Computed values

compound & space group & system & theory & remark & surface energy σ [J/m^2] \\
\hline
Ga$_6$Pt$_7$Na$_4$ & Im$\bar{3}$m & (211)-oriented surface & r²SCAN & - & 0.9 \\
Pb$_2$BF$_7$ & R$\bar{3}$m & (11$\bar{2}$3)-oriented surface, different surface termination & r2SCAN+rVV10 & perhaps lowered by a distortion & 0.1 \\
Cu2Mo4O13 & P2/c & (10-2) surface & r²SCAN & may be polar & 0.3 \\
Ru$_4$WSc$_3$ & R$\bar{3}$m & (12$\bar{3}$8)-oriented surface & r²SCAN & - & 2.6 \\